| crystal | system | theory | remark | result |
|---|---|---|---|---|
| F_O in a-InGaZnO4 (cooling rate 270 K/ps) | at an O site originally bonded to Ga at 1.90 Å, Ga at 2.04 Å, In at 2.12 Å, In at 2.30 Å, Fermi level at the conduction band minimum, against ½F2 and ½O2 | DD-PBE0 | a learned potential made the glass; not checked against measurements; one site in one model | E_f (q = +1) -0.42 eV; E_f (q = -1) 0.64 eV |
| W(CO)5 on W(110) | - | RPBE//rev-vdW-DF2 | the same calculation in rev-vdW-DF2 missed its lab check | formation energy relative to W(s), CH4(g), H2O(g) and H2(g) 7.20 eV |
| Al(CH3CH(CH2)CH3)/NiAl(110) (Al/Ni-terminated) | - | RPBE//rev-vdW-DF2 | the same calculation in rev-vdW-DF2 missed its lab check | formation energy E_f with respect to solid aluminum and gaseous CH4 and H2 2.50 eV |
| AlH2 adsorbed on Al-terminated γ-TiAl(110) | - | rev-vdW-DF2 | this method missed its lab check; some starts fell apart, so it may be short-lived | energy of formation from Al(s) and H2(g) -0.49 eV |